Computed values

SrCa2Au3 in P4/mmm, (101) surface, 10.3 Å film by r²SCAN → density of states within about 0.2 eV of the Fermi level 0.634 states/eV per atom
C14 HfFe2 in P6_3/mmc, #194, (10-10)-oriented surface, 12.6 Å film by r²SCAN+rVV10 → density of states within about 0.2 eV of the Fermi level 0.611 states/eV per atom, spin polarisation near the Fermi level -18.79 %, largest spin moment on one atom 2.980 μB
rhombohedral SrCaF2 in R-3m, #166 by SOGGA → density of states within about 0.2 eV of the Fermi level 0.246 states/eV per atom, mean Fermi velocity 2.777 10⁵ m/s
hexagonal MoRu2 in P6_3/mmc, #194, (0001)-oriented surface, 6.5 Å film by rMS-RPBEl → density of states within about 0.2 eV of the Fermi level 1.418 states/eV per atom
orthorhombic Au8Ag3Ga2 in Cmmm, #65, (110)-oriented surface, 20.9 Å film by BEEF-vdW → density of states within about 0.2 eV of the Fermi level 0.277 states/eV per atom
A15 Mo, (001)-oriented surface, 3.1 Å film by r²SCAN+SOC → density of states within about 0.2 eV of the Fermi level 0.915 states/eV per atom
orthorhombic Rh2Si in Pnma, #62, (100)-oriented surface, 10.7 Å film by r²SCAN → density of states within about 0.2 eV of the Fermi level 0.736 states/eV per atom
tetragonal Nb2Se in P4/nmm, #129, 2D sheet, 1 layer by r²SCAN-L → density of states within about 0.2 eV of the Fermi level 0.652 states/eV per atom